DFT results

Q: What does r2SCAN give for an amorphous Ti₀.₅₀Ge₀.₅₀ contact on Ge (sample 2) with B at void site 1 of the film, next to 3 Ti and 5 Ge atoms?
A: The volume expansion caused by the dopant is 6.41 Å3, the energy left over after taking out the dopant atom is 0.00035 eV and the magnitude of the residual volume change ΔV_res after dopant removal is 0.061 Å3.

Task: estimate the r2SCAN (CP2K, on a learned potential's structure, mesh ang: 28, transmission mesh ang: 130) result for a (10-11) grain boundary in Ru with C in hole 1.
Answer: grain boundary specific resistivity 0.626 fΩ m²

Q: What does r2SCAN (our DFT code, on VASP's structure) give for the B_Si defect coordinated to 1 Ti and 4 Si at site 1 in plane 1 of Si/a-Ti₀.₅₀Si₀.₅₀ junction sample 23?
A: The energy change on segregation from the bulk is -0.63 eV and the change in n-type Schottky barrier height is 0.130 eV.

Task: estimate the HSE06 (VASP, unrelaxed) result for substitutional B on Ge site 3 (4 Ti and 3 Si neighbors) in the amorphous Ti₀.₅₀(Si,Ge)0.50 contact film on Si₀.₅Ge₀.₅ (wide sample 3).
Answer: energy change on segregation from the bulk -1.15 eV and change in n-type Schottky barrier height 0.045 eV

Q: What does the mean of r2SCAN and BEEF-vdW give for atomic oxygen on the Ru monolayer supported on Ir/Rh(111)?
A: The oxygen adsorption energy (θ = 1/4 ML) is -2.81 eV, the vertical vibrational frequency of oxygen at a coverage of 1/4 monolayer is 487 1/cm and the energy to exchange the top two layers with adsorbed oxygen is 0.32 eV atom⁻¹.

Task: estimate the PET-MAD (a learned potential, unrelaxed) result for the P-for-Ge substitution on the amorphous side of the Ti₀.₆₂(Si,Ge)0.38/Si₀.₅Ge₀.₅ junction (sample 1, site 4, local environment: 4 Ti, 1 Ge, 2 Si).
Answer: energy change on segregation from the bulk -0.58 eV

Q: What does HSE06 (CP2K, on a learned potential's structure, auxiliary basis: admm-tz2p) give for Si hopping along Si⁰-Si²⁺-O at a Si(110)/SiO2 interface, model D (entry 5: Si-Si 2.35 Å, Si-O-Si 123°) at -0.1% strain?
A: The migration barrier E_m is 1.83 eV.

Q: What does HSE06 + SOC give for In in a void of the film (site 1, with 4 Ti and 5 Si as neighbours) at a contact of amorphous Ti0.50Si0.50 on Si, sample 23?
A: The energy change on segregation from the bulk is -1.74 eV and the change in n-type Schottky barrier height is -0.233 eV.

Task: estimate the the mean of r2SCAN and BEEF-vdW result for oxygen on -3%-strained Ru_ML/Ag(111).
Answer: oxygen adsorption energy (θ = 1/4 ML) -3.73 eV, differential O adsorption energy from 1/4 to 1/2 ML -3.34 eV, O adsorption energy (θ = 1/2 → 1 ML) -2.39 eV, work function at 1/4 ML relative to the clean surface -0.14 eV, vertical vibrational frequency of oxygen at a coverage of 1/4 monolayer 363 1/cm and energy to exchange the top two layers with adsorbed oxygen 1.3 eV atom⁻¹

Q: What does r2SCAN (CP2K, on a learned potential's structure, transmission mesh ang: 130) give for a clean Σ9(221) boundary in molybdenum?
A: The grain boundary specific resistivity is 0.778 fΩ m².

Task: estimate the HSE06 (CP2K, on a learned potential's structure, auxiliary basis: admm-tz2p, cutoff ry: 800) result for O hopping along O-Si⁴⁺-O in amorphous SiO2, model B (around 1: Si-O-Si 117° and 130°).
Answer: total-energy change for the migration step -0.08 eV

Q: What does LDA (SIESTA, on a learned potential's structure, single-ζ) give for the Σ5(310) grain boundary of Cu doped interstitially with C at site 3?
A: The grain boundary specific resistivity is 0.625 fΩ m².

Task: estimate the the mean of r2SCAN and BEEF-vdW result for oxygen on a monolayer of Re on Ir on Re(0001) at +3% strain.
Answer: O adsorption energy (θ = 1/2 → 1 ML) -3.22 eV and energy to exchange the top two layers with adsorbed oxygen 0.51 eV atom⁻¹

Q: What does r2SCAN (VASP, unrelaxed, k points: 4, spin orbit: False) give for a-Mo₀.₃₃Si₀.₆₇/Si (contact sample 2, dopant: Sn_Si, plane 2, site 1, NN: 4 Si)?
A: The energy change on segregation from the bulk is -0.06 eV and the change in n-type Schottky barrier height is -0.02 eV.

Task: estimate the CCSD(T) (Psi4, basis: cc-pV(T+d)Z) result for the insertion SiH₂ + H₃Si–OH → H₃Si–SiH₂–OH.
Answer: E(TS) − E(separated reactants) for insertion -21.73 kJ/mol

Q: What does MP2 (Psi4, basis: jun-cc-pV(Q+d)Z) give for F₃Si-OSiF₃ reacting with HF + CH₃OH?
A: The energy barrier is -0.122 eV.